oxygen substituted for nitrogen at the (101̄1) twin boundary in WC-structured TaN (substituting for N 0.9 Å from the boundary plane, one solute atom per 0.90 nm²) was studied in r²SCAN (remark: not checked against measurements), where its segregation energy relative to a substitutional site in bulk TaN (negative = favorable segregation) equals -0.68 eV.